Computed values

Task: estimate the transition-state theory on RPBE result for a lone Pt adatom at a square-microfaceted A step on Co(0001) (remark: the same calculation in r2SCAN+rVV10 missed its lab check on barriers).
Answer: hop frequency per pathway for crossing the descending step at 25 °C 5.6 s⁻¹, hop frequency per pathway for crossing the descending step at 100 °C 1100 s⁻¹, hop frequency per pathway for crossing the descending step at 250 °C 490000 s⁻¹ and hop frequency per pathway for crossing the descending step at 400 °C 1.4e+07 s⁻¹

Task: estimate the r2SCAN+rVV10//rev-vdW-DF2 result for Al(C2H5)F2(a) → Al(C2H5)F(a) + F(a) on the Al-terminated (10-11) face of Ni2Al3 (remark: the same calculation in rev-vdW-DF2 missed its lab check).
Answer: activation barrier relative to the adsorbed reactant 0.60 eV and TS energy vs. gas-phase reactant -2.02 eV

Q: What does r2SCAN+rVV10 on rescaled rev-vdW-DF2 geometries give for subsurface interstitial N under the Si-terminated PtSi(011) surface (axes b < a < c, 1.3 N atoms/nm², most stable site up to 2.37 Å deep) (remark: the same calculation in rev-vdW-DF2 missed its lab check on pure metals; a whole plane shifted sideways, so it may depend on the slab's size; reference state: metastable, as a structure with a displaced host atom lies lower)?
A: The energy with respect to surface-adsorbed N is -0.27 eV.

Q: What does RPBE on r2SCAN geometries give for interstitial Fe in RuSi [Pm-3m] (remark: not checked against measurements)?
A: The solution energy of Fe relative to bulk Fe is 5.45 eV.

Q: What does PBEsol give for the band of the bend of OH bonded to Mg and Si (mixed with the Si-O stretch of OH bonded to Mg and Si; the lower in wavenumber of 2 such; one mode per cell) at the reacting site after the step Mg-O-H* + HfCl4 → Mg-O-HfCl3* + HCl (earlier: MgCp2 binds at O-H and loses Cp as CpH, then H2O replaces the grafted group's Cp with OH, releasing CpH) on SiO2(101) (α-cristobalite, 4.9 single silanols/nm²) (1.6 nm² cell) (remark: not checked against measurements; the product may have lower forms)?
A: The absolute IR intensity A per cell (E-field perpendicular to the surface) is 12 km/mol.

Q: What does RPBE//r2SCAN+rVV10 give for the etch step HBr(g) → Br (on 1 Ti) + H (on 1 O), with the surface's Ti-F formed (HBr splitting its H-Br bond, starting over Ti and O) on fluorinated anatase TiO2 (001) surface bearing 4.7 terminal F/nm² (1.28 nm² cell) (remark: not checked against measurements; a higher saddle may lie on the way; the saddle covers only a later part of the step; the saddle covers only part of the step)?
A: The reverse activation energy is 0.58 eV.

Task: estimate the RPBE on r2SCAN geometries result for Mg on the W site (MgW) in tungsten hemicarbide [P-31m, No. 162] (rich limits set by the pure elements or spontaneous vacancies, ignoring other compounds) (remark: not checked against measurements).
Answer: dissolution energy of Mg from bulk Mg (W-rich) 0.17 eV and dissolution energy of Mg from bulk Mg (C-rich) 0.12 eV

Task: estimate the PW6B95-D3(BJ)//ωB97X-D3(BJ) result for the product complex of the gas-phase ligand exchange Mo(CH2CHCH2)4 + AlH3 → MoH(CH2CHCH2)3 + AlH2(CH2CHCH2) (singlet) (remark: not checked against measurements).
Answer: enthalpy at 298 K with respect to the infinitely separated reactants -139.8 kJ/mol

Q: What does harmonic transition-state theory on optB88-vdW//rev-vdW-DF2 give for the reaction SiCl* → Cl* + Si* on Si-terminated tetragonal WSi2(112) precovered with 12.1 O per nm² (1.24 nm² cell) (remark: the same calculation in rev-vdW-DF2 missed its lab check on clean surfaces' barriers; the surface itself rearranges; the layer rearranges into a higher form than its reference, and a lower one may exist; the barrier may be far too high, as the path may not begin at the reactant's lowest pose; the saddle has no imaginary mode on a rigid slab; may include a further rebuilding of the surface; the products may have a lower form, or attract)?
A: The log₁₀(k_−1/s⁻¹), reverse step, per site with θ = 1 for each reacting adsorbate, T = 300 °C is 6.0.

Task: estimate the rev-vdW-DF2 on r2SCAN+rVV10 geometries result for the reaction B-N + HBr → B-Br + H-N of one molecule with one B-N bond in amorphous SiBCN with 8% H (modelled as Si28B24N54C8H10) (at one 1.44 Å bond picked as typical, with the attacked B bonded to 2 N and 1 C, and the leaving N to 2 B and 1 Si at angles of 98° and 129° to the bond) (remark: not checked against measurements; the glass is a bond-switching model; this glass's gap and easiest reactions may be those of defects).
Answer: pre-reaction complex (PRC) formation energy from the free gas molecule and the empty glass host 2.09 eV

Q: What does r2SCAN give for an interstitial Cr atom (Cr_{i}) in ordered Mg0.125Zn0.875Se [F-43m, No. 216] (an ordered alloy) (remark: a lower state may be missing)?
A: The unpaired electron count at charge +2 is 4, the unpaired electron count at charge +1 is 5, the Cr site-projected magnetic moment inside the PAW augmentation sphere, defect charge +2 is 3.41 μ_B and the Cr site-projected magnetic moment inside the PAW augmentation sphere, defect charge +1 is 3.71 μ_B.

Q: What does r2SCAN give for an In atom (neighbours O at 2.13, 2.13, 2.16, 2.19, 2.25 and 2.29 Å; nearest metal Ga at 3.08 Å) in amorphous In-Ga oxide (In:Ga = 2:1) (defect-free, quenched sample 6) (remark: not checked against measurements; a learned potential made the glass)?
A: The In 1s XPS binding energy shift (initial-state approximation) referenced to the mean of all In sites in the defect-free film is -0.28 eV.